Calculated properties

non-crystalline Si0.5C0.5:H (24 at.% H, ρ = 2.109 g/cm³)
functional: r2SCAN+rVV10
remark: a learned potential made the glass; this method failed its lab check; its conductivities tend to be low
harmonic (Allen-Feldman) thermal conductivity at 100 K: 0.350 W/m-K
harmonic (Allen-Feldman) thermal conductivity at 150 K: 0.533 W/m-K
harmonic (Allen-Feldman) thermal conductivity at 200 K: 0.664 W/m-K
harmonic (Allen-Feldman) thermal conductivity at 250 K: 0.758 W/m-K
harmonic (Allen-Feldman) thermal conductivity at 400 K: 0.912 W/m-K
harmonic (Allen-Feldman) thermal conductivity at 500 K: 0.962 W/m-K

non-crystalline As-Se-In (35 at.% Se and 17 at.% In, balance As)
functional: r2SCAN+rVV10
remark: a learned potential made the glass; this method failed its lab check; its conductivities tend to be low
harmonic (Allen-Feldman) thermal conductivity at 100 K: 0.152 W/m-K
harmonic (Allen-Feldman) thermal conductivity at 150 K: 0.163 W/m-K
harmonic (Allen-Feldman) thermal conductivity at 200 K: 0.167 W/m-K
harmonic (Allen-Feldman) thermal conductivity at 250 K: 0.169 W/m-K
harmonic (Allen-Feldman) thermal conductivity at 400 K: 0.171 W/m-K
harmonic (Allen-Feldman) thermal conductivity at 500 K: 0.172 W/m-K

non-crystalline AlSiON (20.1 at.% Al, 20.1 at.% Si, 38.9 at.% O and 20.9 at.% N)
functional: r2SCAN+rVV10
remark: a learned potential made the glass; this method failed its lab check; its conductivities tend to be low
harmonic (Allen-Feldman) thermal conductivity at 100 K: 0.505 W/m-K
harmonic (Allen-Feldman) thermal conductivity at 150 K: 0.785 W/m-K
harmonic (Allen-Feldman) thermal conductivity at 200 K: 0.993 W/m-K
harmonic (Allen-Feldman) thermal conductivity at 250 K: 1.15 W/m-K
harmonic (Allen-Feldman) thermal conductivity at 400 K: 1.41 W/m-K
harmonic (Allen-Feldman) thermal conductivity at 500 K: 1.50 W/m-K

amorphous La49Al23Zr16Sc12 oxide
functional: r2SCAN+rVV10
remark: a learned potential made the glass; this method failed its lab check; its conductivities tend to be low
harmonic (Allen-Feldman) thermal conductivity at 100 K: 0.407 W/m-K
harmonic (Allen-Feldman) thermal conductivity at 150 K: 0.565 W/m-K
harmonic (Allen-Feldman) thermal conductivity at 200 K: 0.676 W/m-K
harmonic (Allen-Feldman) thermal conductivity at 250 K: 0.752 W/m-K
harmonic (Allen-Feldman) thermal conductivity at 400 K: 0.868 W/m-K
harmonic (Allen-Feldman) thermal conductivity at 500 K: 0.902 W/m-K

amorphous Ge30Sb8Se35Te27
functional: r2SCAN+rVV10
remark: a learned potential made the glass; this method failed its lab check; its conductivities tend to be low
harmonic (Allen-Feldman) thermal conductivity at 100 K: 0.127 W/m-K
harmonic (Allen-Feldman) thermal conductivity at 150 K: 0.133 W/m-K
harmonic (Allen-Feldman) thermal conductivity at 200 K: 0.136 W/m-K
harmonic (Allen-Feldman) thermal conductivity at 250 K: 0.137 W/m-K
harmonic (Allen-Feldman) thermal conductivity at 400 K: 0.138 W/m-K
harmonic (Allen-Feldman) thermal conductivity at 500 K: 0.139 W/m-K

non-crystalline silicon calcium oxide (Si0.94Ca0.06O1.94)
functional: r2SCAN+rVV10
remark: a learned potential made the glass; this method failed its lab check; its conductivities tend to be low
harmonic (Allen-Feldman) thermal conductivity at 600 K: 1.13 W/m-K

amorphous In56W17Al15Si12 oxide
functional: r2SCAN+rVV10
remark: a learned potential made the glass; this method failed its lab check; its conductivities tend to be low
harmonic (Allen-Feldman) thermal conductivity at 600 K: 0.707 W/m-K

amorphous Ga21Se79
functional: r2SCAN+rVV10
remark: a learned potential made the glass; this method failed its lab check; its conductivities tend to be low
harmonic (Allen-Feldman) thermal conductivity at 100 K: 0.139 W/m-K
harmonic (Allen-Feldman) thermal conductivity at 150 K: 0.147 W/m-K
harmonic (Allen-Feldman) thermal conductivity at 200 K: 0.151 W/m-K
harmonic (Allen-Feldman) thermal conductivity at 250 K: 0.152 W/m-K
harmonic (Allen-Feldman) thermal conductivity at 400 K: 0.154 W/m-K
harmonic (Allen-Feldman) thermal conductivity at 500 K: 0.155 W/m-K

non-crystalline zirconium hafnium tantalum oxide (Hf/(Zr+Hf+Ta) = 0.37, Ta/(Zr+Hf+Ta) = 0.19)
functional: r2SCAN+rVV10
remark: a learned potential made the glass; this method failed its lab check; its conductivities tend to be low
harmonic (Allen-Feldman) thermal conductivity at 600 K: 1.06 W/m-K

non-crystalline aluminum silicon magnesium oxide (Si/(Al+Si+Mg) = 0.36, Mg/(Al+Si+Mg) = 0.07)
functional: r2SCAN+rVV10
remark: a learned potential made the glass; this method failed its lab check; its conductivities tend to be low
harmonic (Allen-Feldman) thermal conductivity at 100 K: 0.495 W/m-K
harmonic (Allen-Feldman) thermal conductivity at 150 K: 0.741 W/m-K
harmonic (Allen-Feldman) thermal conductivity at 200 K: 0.920 W/m-K
harmonic (Allen-Feldman) thermal conductivity at 250 K: 1.05 W/m-K
harmonic (Allen-Feldman) thermal conductivity at 400 K: 1.27 W/m-K
harmonic (Allen-Feldman) thermal conductivity at 500 K: 1.35 W/m-K

non-crystalline hafnium silicon magnesium oxide (Si/(Hf+Si+Mg) = 0.24, Mg/(Hf+Si+Mg) = 0.19)
functional: r2SCAN+rVV10
remark: a learned potential made the glass; this method failed its lab check; its conductivities tend to be low
harmonic (Allen-Feldman) thermal conductivity at 100 K: 0.363 W/m-K
harmonic (Allen-Feldman) thermal conductivity at 150 K: 0.508 W/m-K
harmonic (Allen-Feldman) thermal conductivity at 200 K: 0.617 W/m-K
harmonic (Allen-Feldman) thermal conductivity at 250 K: 0.696 W/m-K
harmonic (Allen-Feldman) thermal conductivity at 400 K: 0.828 W/m-K
harmonic (Allen-Feldman) thermal conductivity at 500 K: 0.870 W/m-K

non-crystalline silicon zirconium boron oxide (Zr/(Si+Zr+B) = 0.24, B/(Si+Zr+B) = 0.07)
functional: r2SCAN+rVV10
remark: a learned potential made the glass; the cells have voids; this method failed its lab check; its conductivities tend to be low
harmonic (Allen-Feldman) thermal conductivity at 100 K: 0.377 W/m-K
harmonic (Allen-Feldman) thermal conductivity at 150 K: 0.503 W/m-K
harmonic (Allen-Feldman) thermal conductivity at 200 K: 0.591 W/m-K
harmonic (Allen-Feldman) thermal conductivity at 250 K: 0.655 W/m-K
harmonic (Allen-Feldman) thermal conductivity at 400 K: 0.772 W/m-K
harmonic (Allen-Feldman) thermal conductivity at 500 K: 0.816 W/m-K

non-crystalline (Zr0.8Hf0.2)O2
functional: r2SCAN+rVV10
remark: a learned potential made the glass; this method failed its lab check; its conductivities tend to be low
harmonic (Allen-Feldman) thermal conductivity at 600 K: 1.16 W/m-K

non-crystalline Te-Ge (12 at.% Ge, balance Te)
functional: r2SCAN+rVV10
remark: a learned potential made the glass; this method failed its lab check; its conductivities tend to be low
harmonic (Allen-Feldman) thermal conductivity at 100 K: 0.129 W/m-K
harmonic (Allen-Feldman) thermal conductivity at 150 K: 0.133 W/m-K
harmonic (Allen-Feldman) thermal conductivity at 200 K: 0.135 W/m-K
harmonic (Allen-Feldman) thermal conductivity at 250 K: 0.135 W/m-K
harmonic (Allen-Feldman) thermal conductivity at 400 K: 0.136 W/m-K
harmonic (Allen-Feldman) thermal conductivity at 500 K: 0.136 W/m-K

non-crystalline aluminum magnesium oxide (Al0.78Mg0.22O1.39)
functional: r2SCAN+rVV10
remark: a learned potential made the glass; this method failed its lab check; its conductivities tend to be low
harmonic (Allen-Feldman) thermal conductivity at 100 K: 0.591 W/m-K
harmonic (Allen-Feldman) thermal conductivity at 150 K: 0.934 W/m-K
harmonic (Allen-Feldman) thermal conductivity at 200 K: 1.19 W/m-K
harmonic (Allen-Feldman) thermal conductivity at 250 K: 1.38 W/m-K
harmonic (Allen-Feldman) thermal conductivity at 400 K: 1.68 W/m-K
harmonic (Allen-Feldman) thermal conductivity at 500 K: 1.78 W/m-K

non-crystalline Te-Se-Sb-Si (32 at.% Se, 20 at.% Sb and 13 at.% Si, balance Te)
functional: r2SCAN+rVV10
remark: a learned potential made the glass; this method failed its lab check; its conductivities tend to be low
harmonic (Allen-Feldman) thermal conductivity at 600 K: 0.133 W/m-K

non-crystalline SiC6.692 (ρ = 2.571 g/cm³)
functional: r2SCAN+rVV10
remark: a learned potential made the glass; this method failed its lab check; its conductivities tend to be low
harmonic (Allen-Feldman) thermal conductivity at 600 K: 2.10 W/m-K

amorphous Ga32In24Sn24Zn20 oxide
functional: r2SCAN+rVV10
remark: a learned potential made the glass; this method failed its lab check; its conductivities tend to be low
harmonic (Allen-Feldman) thermal conductivity at 100 K: 0.448 W/m-K
harmonic (Allen-Feldman) thermal conductivity at 150 K: 0.588 W/m-K
harmonic (Allen-Feldman) thermal conductivity at 200 K: 0.684 W/m-K
harmonic (Allen-Feldman) thermal conductivity at 250 K: 0.750 W/m-K
harmonic (Allen-Feldman) thermal conductivity at 400 K: 0.852 W/m-K
harmonic (Allen-Feldman) thermal conductivity at 500 K: 0.883 W/m-K

non-crystalline Zr-Si-Hf-O (cation ratio Zr:Si:Hf = 63:31:6)
functional: r2SCAN+rVV10
remark: a learned potential made the glass; this method failed its lab check; its conductivities tend to be low
harmonic (Allen-Feldman) thermal conductivity at 100 K: 0.411 W/m-K
harmonic (Allen-Feldman) thermal conductivity at 150 K: 0.572 W/m-K
harmonic (Allen-Feldman) thermal conductivity at 200 K: 0.686 W/m-K
harmonic (Allen-Feldman) thermal conductivity at 250 K: 0.766 W/m-K
harmonic (Allen-Feldman) thermal conductivity at 400 K: 0.898 W/m-K
harmonic (Allen-Feldman) thermal conductivity at 500 K: 0.940 W/m-K

non-crystalline HfAlON (20.4 at.% Hf, 19.6 at.% Al, 39.6 at.% O and 20.4 at.% N)
functional: r2SCAN+rVV10
remark: a learned potential made the glass; this method failed its lab check; its conductivities tend to be low
harmonic (Allen-Feldman) thermal conductivity at 600 K: 1.01 W/m-K

amorphous Si60La24Al16 oxide
functional: r2SCAN+rVV10
remark: a learned potential made the glass; this method failed its lab check; its conductivities tend to be low
harmonic (Allen-Feldman) thermal conductivity at 600 K: 0.874 W/m-K

non-crystalline zinc silicon tungsten oxide (Si/(Zn+Si+W) = 0.2, W/(Zn+Si+W) = 0.2)
functional: r2SCAN+rVV10
remark: a learned potential made the glass; this method failed its lab check; its conductivities tend to be low
harmonic (Allen-Feldman) thermal conductivity at 600 K: 0.679 W/m-K

amorphous Ge25Sb9Se61Te5
functional: r2SCAN+rVV10
remark: a learned potential made the glass; this method failed its lab check; its conductivities tend to be low
harmonic (Allen-Feldman) thermal conductivity at 600 K: 0.146 W/m-K

non-crystalline SiCaON (35.3 at.% Si, 5.7 at.% Ca, 24.2 at.% O and 34.8 at.% N)
functional: r2SCAN+rVV10
remark: a learned potential made the glass; this method failed its lab check; its conductivities tend to be low
harmonic (Allen-Feldman) thermal conductivity at 600 K: 1.34 W/m-K